Simulation summary

| Formula | Symmetry | Functional | one-dimensional r.m.s. amplitude of vibration of silver atoms at 0 K [angstrom] | one-dimensional r.m.s. amplitude of vibration of zinc atoms at 0 K [angstrom] | one-dimensional r.m.s. amplitude of vibration of tellurium atoms at 0 K [angstrom] |
|---|---|---|---|---|---|
| AgZnTe<sub>2</sub> | I-42d | r2SCAN+rVV10 | 0.050 | 0.054 | 0.045 |